Calculated properties

In6AlAs4Sb3 in Cm, monoclinic, substitutional lead on the indium site (Pb_In) (site 3 of 6), 1 in every 18 substituted; r2SCAN+rVV10 (remark: doubtful); substitutional energy: 1.16 eV
ordered Hf0.5Zr0.5Zn2, film, in (100) orientation,, film thickness ca. 8 Å, Miller–Bravais indices {11-20} in the underlying hexagonal lattice; vdW-DF3-opt2; electron work function: 4.66 eV